Computed values

crystal & space group & case & experimental value & theory & result \\
\hline
krypton & P6$_{3}$/mmc, No. 194 & - & Kr (solid, Fm-3m): band gap 11.6 eV (single crystal) & r2SCANh & calculated smallest valence-to-conduction band gap at the same k-point 8.768 eV \\
BiLaKCsSe$_{4}$ & P2/m, No. 10 & - & - & AM05 & calculated smallest valence-to-conduction band gap at the same k-point 1.907 eV \\
Ga$_{2}$Se$_{2}$Te & I4$_{1}$md, No. 109 & +0.75% (001) biaxial strain & - & HSE & calculated smallest valence-to-conduction band gap at the same k-point 2.668 eV; hole conductivity effective mass (directional harmonic mean) 0.512 m0; E$_{strained}$ − E$_{unstrained}$ 0.480 meV per atom; mean biaxial stress (tension positive) 0.459 GPa \\
Na3BrI2 & Imm2 & - & - & HSE & calculated smallest valence-to-conduction band gap at the same k-point 4.814 eV \\
zinc-blende cadmium(II) sulfide & F$\bar{4}$3m, No. 216 & - & band gap 2.42 eV (sphalerite, 298 K) & DD-RSH-CAM & calculated smallest valence-to-conduction band gap at the same k-point 2.599 eV \\
SrO2 & I4/mmm & -1% uniaxial strain along [100] & - & HSE & calculated smallest valence-to-conduction band gap at the same k-point 4.596 eV; E$_{strained}$ − E$_{unstrained}$ 0.607 meV per atom; uniaxial stress (+ tensile, − compressive) -1.446 GPa \\
InAl4PAs4 & R3m & - & - & DD-RSH-CAM & calculated smallest valence-to-conduction band gap at the same k-point 1.931 eV \\
TiMgS$_{3}$ & C2/c, No. 15 & with the lattice vectors of MgSiS$_{3}$ & - & TASK & calculated smallest valence-to-conduction band gap at the same k-point 1.905 eV \\
PbZrBaO$_{5}$ & C2/c, No. 15 & -0.5% (100) biaxial strain & - & r²SCAN & calculated smallest valence-to-conduction band gap at the same k-point 1.631 eV \\
VRbCl$_{6}$ & C2/m, No. 12 & - & - & sX-LDA & calculated smallest valence-to-conduction band gap at the same k-point 1.780 eV \\
C$_{10}$H$_{2}$F$_{4}$O$_{2}$S & P$\bar{1}$, No. 2 & - & - & HSE06+D3 & calculated smallest valence-to-conduction band gap at the same k-point 4.256 eV \\
Sr$_{2}$SbTaO$_{6}$ & Fm$\bar{3}$m, No. 225 & 6 GPa & - & WC & calculated smallest valence-to-conduction band gap at the same k-point 1.058 eV \\
ZnLiNaO$_{2}$ & P3m1, No. 156 & ε_[0001] = -2.4%, uniaxial & - & HSEsol & calculated smallest valence-to-conduction band gap at the same k-point 3.312 eV; hole conductivity effective mass (directional harmonic mean) 1.116 m0 \\
PX-phase lead titanium oxide & - & 5 GPa & - & HSE & calculated smallest valence-to-conduction band gap at the same k-point 3.279 eV \\
ScKTe$_{2}$ & P6$_{3}$/mmc, No. 194 & - & - & HSE & calculated smallest valence-to-conduction band gap at the same k-point 2.280 eV; hole conductivity effective mass (directional harmonic mean) 0.343 m0 \\
fcc argon & - & - & band gap 14.16 eV (solid, 4.2 K, exciton absorption series limit) & r2SCAN+rVV10 & calculated smallest valence-to-conduction band gap at the same k-point 9.553 eV \\